| Crystal | Space group | Method | Result |
|---|---|---|---|
| La$_4$ScS$_7$ | Cm, monoclinic | r2SCAN+rVV10 | Sc–S nearest-neighbor distance 2.57 Å; La–S nearest-neighbor distance 2.77 Å |
| Fe38O39 | P-1 | r2SCAN+U | Fe–O nearest-neighbor distance 2.00 Å |
| Ti$_2$PdZn$_3$ | Fmmm, orthorhombic | r2SCAN | first-neighbor distance r(Zn–Zn) 2.47 Å; Pd–Zn nearest-neighbor distance 2.54 Å; first-neighbor distance r(Ti–Ti) 2.62 Å |
| In$_6$GaSn$_5$ | Immm, orthorhombic | r2SCAN | In–Ga nearest-neighbor distance 2.90 Å; first-neighbor distance r(Sn–Sn) 3.13 Å |
| CaCu$_2$Si | R3m, rhombohedral | r2SCAN | Cu–Si nearest-neighbor distance 2.37 Å; first-neighbor distance r(Cu–Cu) 2.42 Å; Ca–Cu nearest-neighbor distance 2.90 Å |
| AgFe$_2$I$_2$Br$_6$ | P-1, triclinic | r2SCAN+U+rVV10 | Fe–Br nearest-neighbor distance 2.32 Å; Fe–I nearest-neighbor distance 2.61 Å; Ag–Br nearest-neighbor distance 2.75 Å |
| CoMnSe$_2$ | P-4m2, tetragonal | r2SCAN+rVV10 | Co–Se nearest-neighbor distance 2.47 Å; Mn–Se nearest-neighbor distance 2.47 Å |
| Nb$_3$C$_2$S | P6$_3$/mmc, hexagonal | r2SCAN | Nb–C nearest-neighbor distance 2.21 Å; Nb–S nearest-neighbor distance 2.58 Å |
| Ba$_3$MoO$_6$ | R-3, rhombohedral | r2SCAN | Mo–O nearest-neighbor distance 1.94 Å; Ba–O nearest-neighbor distance 2.63 Å |
| Y2Rh4SnGe3 | P-4m2 | r2SCAN | Rh–Ge nearest-neighbor distance 2.39 Å; Rh–Sn nearest-neighbor distance 2.58 Å; Y–Rh nearest-neighbor distance 3.17 Å |
| Rb$_2$KHoF$_6$ | P2$_1$/c, monoclinic | r2SCAN | Ho–F nearest-neighbor distance 2.16 Å; K–F nearest-neighbor distance 2.59 Å; Rb–F nearest-neighbor distance 2.80 Å |
| LiNbFeSi | F-43m, cubic | r2SCAN | Li–Nb nearest-neighbor distance 2.51 Å; Li–Si nearest-neighbor distance 2.51 Å; Nb–Fe nearest-neighbor distance 2.51 Å |
| K(NH3)OH | C2/m | r2SCAN+rVV10 | O–H nearest-neighbor distance 0.97 Å; N–H nearest-neighbor distance 1.02 Å; K–O nearest-neighbor distance 2.65 Å |
| TlYCrCl$_6$ | C2, monoclinic | r2SCAN+U+rVV10 | Cr–Cl nearest-neighbor distance 2.41 Å; Y–Cl nearest-neighbor distance 2.59 Å; Tl–Cl nearest-neighbor distance 3.11 Å |
| Ti$_3$PoCl$_7$ | P3m1, trigonal | r2SCAN+U+rVV10 | Ti–Cl nearest-neighbor distance 2.44 Å; Ti–Po nearest-neighbor distance 2.82 Å |
| Al(OH)$_2$Cl·2H$_2$O | C2/c, monoclinic | r2SCAN+rVV10 | O–H nearest-neighbor distance 0.96 Å; Al–O nearest-neighbor distance 1.84 Å; H–Cl nearest-neighbor distance 2.18 Å |
| Ba$_3$Pt$_2$Sn$_4$ | C2/m, monoclinic | r2SCAN | Pt–Sn nearest-neighbor distance 2.63 Å; Ba–Pt nearest-neighbor distance 3.53 Å; Ba–Sn nearest-neighbor distance 3.54 Å |
| Li$_2$CuRuF$_8$ | Cmmm, orthorhombic | r2SCAN | Cu–F nearest-neighbor distance 1.85 Å; Ru–F nearest-neighbor distance 1.87 Å; Li–F nearest-neighbor distance 1.94 Å |
| HfVGa | I4/mmm, tetragonal | r2SCAN | V–Ga nearest-neighbor distance 2.66 Å; first-neighbor distance r(V–V) 2.66 Å; Hf–Ga nearest-neighbor distance 2.74 Å |
| Ca$_3$PtSn$_3$Bi$_2$ | P-62m, hexagonal | r2SCAN+rVV10 | Pt–Sn nearest-neighbor distance 2.84 Å; Ca–Pt nearest-neighbor distance 3.09 Å; Sn–Bi nearest-neighbor distance 3.23 Å |
| PbO$_2$ (lead dioxide) | C2/m, monoclinic | r2SCAN | Pb–O nearest-neighbor distance 2.15 Å |
| Hf$_2$ZrGa$_4$ | I4/mmm, tetragonal | r2SCAN | first-neighbor distance r(Ga–Ga) 2.57 Å; Hf–Ga nearest-neighbor distance 2.81 Å; Zr–Ga nearest-neighbor distance 2.87 Å |
| CuPdPtS4 | Imma | r2SCAN | Cu–S nearest-neighbor distance 2.27 Å; Pd–S nearest-neighbor distance 2.38 Å; Pt–S nearest-neighbor distance 2.38 Å |
| MgHfIn$_2$ | P4/mmm, tetragonal | r2SCAN | Hf–In nearest-neighbor distance 3.13 Å; first-neighbor distance r(Mg–Mg) 3.13 Å |
| NiRh$_3$Pt$_{12}$ | P4/mmm, tetragonal | r2SCAN | Ni–Pt nearest-neighbor distance 2.72 Å; first-neighbor distance r(Pt–Pt) 2.72 Å; Rh–Pt nearest-neighbor distance 2.75 Å |
| Rb$_2$TlErF$_6$ | P2$_1$/c, monoclinic | r2SCAN | Er–F nearest-neighbor distance 2.15 Å; Tl–F nearest-neighbor distance 2.70 Å; Rb–F nearest-neighbor distance 2.79 Å |
| C$_{14}$H$_{14}$N$_4$O$_6$ | P-1, triclinic | r2SCAN+rVV10 | H–N nearest-neighbor distance 1.03 Å; C–H nearest-neighbor distance 1.08 Å; C–O nearest-neighbor distance 1.24 Å; first-neighbor distance r(C–C) 1.38 Å |
| YSc$_5$Zn$_4$ | P4/mmm, tetragonal | r2SCAN | Sc–Zn nearest-neighbor distance 2.87 Å; first-neighbor distance r(Y–Y) 3.33 Å |
| FeVO4 | P-1 | r2SCAN+U+rVV10 | V–O nearest-neighbor distance 1.66 Å; Fe–O nearest-neighbor distance 1.93 Å |
| Mn$_2$Pt$_5$Ge | Pbam, orthorhombic | r2SCAN | Pt–Ge nearest-neighbor distance 2.57 Å; Mn–Pt nearest-neighbor distance 2.69 Å |
| Ag$_3$AuZn | C2/m, monoclinic | r2SCAN | Au–Zn nearest-neighbor distance 2.68 Å; Ag–Zn nearest-neighbor distance 2.77 Å; first-neighbor distance r(Ag–Ag) 2.80 Å |
| Na$_3$Y$_3$HfSe$_8$ | R-3m, rhombohedral | r2SCAN+rVV10 | Hf–Se nearest-neighbor distance 2.71 Å; Y–Se nearest-neighbor distance 2.84 Å; Na–Se nearest-neighbor distance 2.97 Å |